Calculated properties

| Formula | Theory | Remark | Result |
|---|---|---|---|
| Σ21 (541)[-111] symmetric tilt grain boundary in CsCl-type IrAl | r²SCAN | - | shortest Al-Al distance 2.66 Å; shortest Al-Ir distance 2.42 Å; shortest Ir-Ir distance 2.76 Å |
| Σ17(223) symmetric grain boundary with a [1-10] tilt axis in FCC Al | r²SCAN | - | shortest Al-Al distance 2.71 Å |
| the Σ77 (8-23)[11-2] symmetric tilt grain boundary in CsCl-type NiAl | r²SCAN | - | shortest Al-Al distance 2.68 Å; shortest Al-Ni distance 2.27 Å; shortest Ni-Ni distance 2.34 Å |
| the Σ15 (5-12)[11-2] symmetric tilt grain boundary in CsCl-type RuAl | r²SCAN | - | shortest Al-Al distance 2.51 Å; shortest Al-Ru distance 2.41 Å; shortest Ru-Ru distance 2.30 Å |
| Σ57 (445)[1-10] symmetric tilt grain boundary in CsCl-type RhAl | r²SCAN | a lower structure may exist | shortest Al-Al distance 2.45 Å; shortest Al-Rh distance 2.32 Å; shortest Rh-Rh distance 2.82 Å |